{"compound": "pristine (001) facet of C54-type TiSi₂", "system": "surface Ti atom (bonded to 8 Si, and to Cl and Mo of the adsorbate; 0.1 Å above the adsorbate-free surface's top heavy atom) beside reacted MoOCl4 (split into Cl2Mo (on Si and Ti), O (on Si and Ti) and 2 × Cl (on Ti)), coverage 0.64 per nm²", "method": "RPBE ΔSCF on r2SCAN+rVV10 geometries", "remark": "its lab check passed, but had no case like this; the thin slab distorts; the surface is metastable, as it has a lower form; its calibration, in a metal, may not carry over; other products may be lower", "BE(Ti 2p3/2) relative to the Fermi edge with single-line experimental calibration [eV]": 454.03}
{"compound": "hydroxylated (001) surface of anatase TiO₂ with 4.7 terminal OH groups per nm²", "system": "Ti atom (in Br2Ti; bonded to 2 Br, and to 2 O of the surface) of the adsorbed product of the step O-H* + O-TiBr3* → (O)2TiBr2* + HBr (earlier: TiBr4 binds at O-H and loses Br as HBr), coverage 0.78 per nm²", "method": "r2SCAN ΔSCF on r2SCAN+rVV10 geometries", "remark": "its lab check passed, but had no case like this; the real surface's full reconstruction is left out; its calibration, in a metal, may not carry over; the product may have lower forms; less sure for a transition metal in a compound", "BE(Ti 2p3/2) relative to E_vac of the surface prior to adsorption (single-line experimental calibration) [eV]": 462.89}
{"compound": "bare (100) face of TiN", "system": "surface Ti atom (bonded to 5 N, and to N of the adsorbate; 0.1 Å below the adsorbate-free surface's top heavy atom) beside the adsorbed product of the step SiH2(NHtBu)2 → SiH2(NHtBu)* + NHtBu*, coverage 0.86 per nm²", "method": "r2SCAN ΔSCF on r2SCAN+rVV10 geometries", "remark": "its lab check passed, but had no case like this; the program warned about the relaxation's electronic state; its calibration, in a metal, may not carry over; the product may have lower forms", "BE(Ti 2p3/2) relative to the Fermi edge with single-line experimental calibration [eV]": 454.73}
{"compound": "adsorbate-free Ti(0001)", "system": "surface Ti atom (bonded to H and 9 Ti; level with the adsorbate-free surface's top heavy atom; one of 2 alike) beside the adsorbed product of the step N2H4 → NHNH2* + H* (N2H4 dissociates at a bond to H), coverage 0.84 per nm²", "method": "PBEsol ΔSCF on r2SCAN+rVV10 geometries", "remark": "its lab check passed, but had no case like this; the product may have lower forms", "BE(Ti 2p3/2) relative to the Fermi edge with single-line experimental calibration [eV]": 453.72, "Ti 2p3/2 binding energy shift relative to the substrate peak [eV]": -0.01}
{"compound": "bare, unpassivated (0001) surface of the α polymorph of Al₂O₃", "system": "Ti atom (bonded to 4 F, and to 3 O of the surface) of intact adsorbed TiF4, coverage 0.73 per nm²", "method": "HSE06 ΔSCF on r2SCAN+rVV10 geometries", "remark": "its lab check passed, but had no case like this; partly dissociated, with a bond stretched by over 18%; its calibration, in a metal, may not carry over; less sure, as electrons probably drifted into a level that the hole pulls down; less sure for a transition metal in a compound", "BE(Ti 2p3/2) relative to E_vac of the surface prior to adsorption (single-line experimental calibration) [eV]": 464.88}
{"compound": "hydroxyl-covered MgO(111) bearing 13.1 bridge-bonded OH per nm²", "system": "Ti atom (in Cl3Ti; bonded to 3 Cl, and to 3 O of the surface) of the adsorbed product of the step O-H* + TiCl4 → O-TiCl3* + HCl, coverage 1.09 per nm²", "method": "PBEsol ΔSCF on r2SCAN+rVV10 geometries", "remark": "its lab check passed, but had no case like this; its calibration, in a metal, may not carry over; the product may have lower forms; less sure, as electrons probably drifted into a level that the hole pulls down; less sure for a transition metal in a compound", "BE(Ti 2p3/2) relative to E_vac of the surface prior to adsorption (single-line experimental calibration) [eV]": 459.99}
{"compound": "bare CoSi2(111), ending in a Si-Co-Si trilayer", "system": "Ti atom (bonded to 4 Br, and to Co and 3 Si of the surface) of intact adsorbed TiBr4, coverage 0.91 per nm²", "method": "RPBE ΔSCF on r2SCAN+rVV10 geometries", "remark": "its lab check passed, but had no case like this; partly dissociated, with a bond stretched by over 18%; its calibration, in a metal, may not carry over; at best metastable, as a reacted form is lower; less sure for a transition metal in a compound", "BE(Ti 2p3/2) relative to the Fermi edge with single-line experimental calibration [eV]": 454.99}
{"compound": "monoclinic HfO2(001) between Ti3AlC(001) electrodes", "system": "Ti atom (bonded to 1 C at 2.13 Å, 4 Al at 2.68 to 3.00 Å and 1 Hf at 3.19 Å; 2.9 Å from the defect's centre; in the electrode's outer plane) at F on O's site (2.7 Å into the monoclinic HfO2(001) from the electrode's outer plane) in a stack", "method": "r2SCAN ΔSCF", "remark": "atoms' shifts narrowly missed their lab check; one small model of the interface; atoms move off their sites; the stack's own moments are left out", "Ti 2p3/2 CEBE (zero at EF, scale calibrated to one measured line) [eV]": 454.34, "ΔBE of Ti 2p (reference: mean line inside the electrode, defect absent) [eV]": 0.16}
{"compound": "bare monoclinic ZrO2(-111)", "system": "Ti atom (in Cl3Ti; bonded to 3 Cl, and to 2 O of the surface) of the adsorbed product of the step TiCl3* → TiCl2* + Cl* (earlier: TiCl4 dissociates at its bond to Cl), coverage 0.75 per nm²", "method": "r2SCAN ΔSCF on r2SCAN+rVV10 geometries", "remark": "its lab check passed, but had no case like this; its calibration, in a metal, may not carry over; the product may have lower forms; less sure, as electrons probably drifted into a level that the hole pulls down; less sure for a transition metal in a compound", "BE(Ti 2p3/2) relative to E_vac of the surface prior to adsorption (single-line experimental calibration) [eV]": 462.84}
{"compound": "hydroxylated bixbyite In2O3(111), with 3.4 bridging OH per nm²", "system": "Ti atom (in C9H21O3Ti; bonded to 3 O, and to O of the surface) of the adsorbed product of the step O-H* + Ti(OiPr)4 → O-Ti(OiPr)3* + iPrOH, coverage 0.56 per nm²", "method": "HSE06 ΔSCF on r2SCAN+rVV10 geometries", "remark": "its lab check passed, but had no case like this; its calibration, in a metal, may not carry over; the product may have lower forms; less sure for a transition metal in a compound", "BE(Ti 2p3/2) relative to E_vac of the surface prior to adsorption (single-line experimental calibration) [eV]": 461.60}
{"compound": "OH-terminated α-quartz SiO₂(0001) with 9.7 OH nm⁻² as geminal silanols", "system": "Ti atom (bonded to 4 F, and to 2 O of the surface) of intact adsorbed TiF4, coverage 0.70 per nm²", "method": "PBEsol ΔSCF on r2SCAN+rVV10 geometries", "remark": "its lab check passed, but had no case like this; its calibration, in a metal, may not carry over; less sure, as electrons probably drifted into a level that the hole pulls down; less sure for a transition metal in a compound", "BE(Ti 2p3/2) relative to E_vac of the surface prior to adsorption (single-line experimental calibration) [eV]": 464.73}
{"compound": "orthorhombic Hf0.5Zr0.5O2 between TiN(111) electrodes", "system": "Ti atom (bonded to 1 O at 2.01 Å and 6 N at 2.17 to 2.24 Å; bonded to the added O; 2.5 Å into the electrode from the electrode's outer plane that the polarization points away from) at interstitial O (2.6 Å into the electrode from the electrode's outer plane that the polarization points towards) in a stack", "method": "LAK ΔSCF on r2SCAN geometries", "remark": "atoms' shifts narrowly missed their lab check; one small model of the interface; a lower structure may be missing; the stack's own moments are left out", "Ti 2p3/2 CEBE (zero at EF, scale calibrated to one measured line) [eV]": 455.34, "ΔBE of Ti 2p (reference: mean line inside the electrode, defect absent) [eV]": 0.35}